{"compound": "CaWON2", "space_group": "P1", "system": "electrons", "method": "HSE06+SOC", "Seebeck coefficient at 300 K (doping 1e+18 per cm³) [μV/K]": -501, "Seebeck coefficient at 300 K (doping 1e+19 per cm³) [μV/K]": -307, "Seebeck coefficient at 300 K (doping 1e+20 per cm³) [μV/K]": -143, "Seebeck coefficient at 300 K (doping 1e+21 per cm³) [μV/K]": -39}
{"compound": "Nd2Co(SO4)2(TeO3)2", "space_group": "P-1", "method": "r²SCAN+U", "highest phonon frequency [cm-1]": 1223, "highest longitudinal phonon frequency at gamma [cm-1]": 1222, "mean phonon frequency [cm-1]": 419, "Debye temperature of the mean phonon frequency [K]": 805, "widest phonon gap [cm-1]": 201, "zero point energy [meV/atom]": 78.0}